First-principles data

When CdSbP (space group No. 24) is calculated with GGA-PBEsol, the computed E_gap is 0.00 eV.
We ran r²SCAN on Ga3GeSe2 (space group No. 71) and found that its θ_D from elastic constants is 319.6 K.
We ran PET-MAD-S 1.6 (machine-learned potential) on AuPtLaMg (space group No. 160) and found that its single-crystal elastic constant C44 is 29.83 GPa, its Poisson's ratio (Voigt–Reuss–Hill average) is 0.326, its isotropic aggregate V_P is 3.322 km/s, its transverse sound velocity v_t of the polycrystalline aggregate is 1.688 km/s and its θ_D from elastic constants is 200.2 K.
We ran SevenNet-l3i5 (machine-learned potential) on Mg2PbSnSeTe3 (space group No. 6) (remark: without LO-TO splitting) and found that its highest optical phonon frequency at Γ is 245 cm⁻¹.
We ran PBEsol+SOC on CuGd3O6 (space group No. 2) and found that its max. atomic spin moment m_s is 6.728 Bohr magnetons and its maximum magnitude of the site-projected orbital moment is 0.017 Bohr magnetons.
We ran r²SCAN on WTaNb4 (space group No. 10) and found that its computed E_gap is 0.00 eV.
We ran GGA-PBEsol on NaLiRaSnSe4 (space group I-4) (+1.2% uniaxial strain along [001]) and found that its strain-induced change in total energy is 0.385 meV per atom and its σ (uniaxial, tension positive) is 0.357 GPa.
When Hg5SeTe4 (space group No. 160) is calculated with r²SCAN (remark: without LO-TO splitting), the highest optical phonon frequency at Γ is 158 cm⁻¹.
When TaGeP (space group P4/nmm) is calculated with HSE06, the mean atomic volume is 15.8 Å³/atom.
When V2TaZrGe2 (space group No. 99) is calculated with WC (remark: doubtful: it includes the strain energy of another functional's geometry), the heat of formation is -0.57 eV per atom.
When TiAs (space group No. 187) is calculated with TPSS, the total magnetic moment per atom is 0.41 Bohr magnetons per atom.
When MoZn3O6 (space group No. 146) (+1% (0001) biaxial strain) is calculated with MGGAC, the computed E_gap is 2.19 eV.
When BiLiSSe (space group No. 160) is calculated with evGW0@r2SCAN, the computed smallest valence-to-conduction band gap at the same k-point is 1.964 eV.
When Nb2ZrC2 (space group No. 71) is calculated with HSE06, the electronic density of states near the Fermi level (within about 0.2 eV) is 0.244 states/eV per atom.
When ZrMo2O8 (space group C2/c) (-0.8% uniaxial strain along [010]) is calculated with HSE06, the computed smallest valence-to-conduction band gap at the same k-point is 4.442 eV.
When ZnHg3MgTe5 (space group No. 160) (+2.4% uniaxial deformation along [11-20], cell otherwise fixed) is calculated with HISS, the computed E_gap is 0.75 eV.